DFT results

Crystal	Space group	System	Theory	Remark	Result
W3MoS2Se6	P-6m2, hexagonal	neutral Mo self-interstitial (Mo(i)), simulation box of 36 atoms	TPSSh	doubtful: the step to a band edge, which was taken from another method's bands, may not hold here	computed energy separation between the highest filled and lowest empty states 0.000 eV
chalcopyrite CuInSe2	I-42d	Sb substituting for Se, 1 in 16	AM05	-	computed energy separation between the highest filled and lowest empty states 0.000 eV
Cd4STe3	Amm2, orthorhombic	Bi substituting for Te (Bi(Te)) (site 2 of 2), 1/12 substitution	HSE06	doubtful: a missing or small moment may come from starting with too little spin, or none	computed energy separation between the highest filled and lowest empty states 0.000 eV
B-Ta2O5	C2/c, monoclinic	Mn substituting for Ta (Mn(Ta)), 1/8 substitution	HSE06	-	computed energy separation between the highest filled and lowest empty states 1.857 eV; total spin moment per cell 2 μ_B; highest spin magnetic moment among all atomic sites 2.583 μ_B
In3GaAs4	Amm2, orthorhombic	Ge substituting for In (Ge(In)) (site 2 of 4), 1/12 substitution	HSE06	-	computed energy separation between the highest filled and lowest empty states 0.000 eV
chalcopyrite InGaSb2	-	Si substituting for In (Si(In)), 1/8 substitution	HSE06	-	computed energy separation between the highest filled and lowest empty states 0.000 eV
In2GaAl3N6	R3	neutral In vacancy (site 1 of 2), 48-atom cell	evGW@r²SCAN	-	computed energy separation between the highest filled and lowest empty states 1.557 eV
AuCuIn2Te4	I-4	Cd substituting for Au, 1 in 5	PBEsol	-	computed energy separation between the highest filled and lowest empty states 0.000 eV
In4GaN5	R3m, rhombohedral	-	LDA	-	computed energy separation between the highest filled and lowest empty states 0.000 eV
GeSi3	P3m1, trigonal	neutral Si-site vacancy (V(Si)) (site 3 of 6), simulation box of 32 atoms	OFR2	-	computed energy separation between the highest filled and lowest empty states 0.000 eV
Sr2RuAgO6	R3, rhombohedral	-	r2SCAN	-	computed energy separation between the highest filled and lowest empty states 0.096 eV
Y2C3N6	C2/m, monoclinic	Ru substituting for Y (Ru(Y)), 1/6 substitution	PBEsol	-	computed energy separation between the highest filled and lowest empty states 0.000 eV
MnFe2Al	I4/mmm, tetragonal	vanadium substituting for Fe, 1/16 substitution	PBEsol	doubtful: the moment doesn't fit the electron count, so bands are partly filled on this k-mesh	computed energy separation between the highest filled and lowest empty states 0.000 eV
InBiTe	Pnma	Sb substituting for Te, 12.5% Sb	TASK	-	computed energy separation between the highest filled and lowest empty states 0.000 eV
Cd3Zn4O7	Cm	neutral Zn vacancy (site 3 of 4), 28-atom cell	HSE06	-	computed energy separation between the highest filled and lowest empty states 0.389 eV; total spin moment per cell 2 μ_B; highest spin magnetic moment among all atomic sites 0.670 μ_B
In6Ga2As7Sb	Cm, monoclinic	neutral As-site vacancy (V(As)) (site 5 of 7), simulation box of 48 atoms	PBEsol	-	computed energy separation between the highest filled and lowest empty states 0.000 eV